MnFe3Co2Ni2 in C222 by MEAM (force field) -> volume 11.5 Å³/atom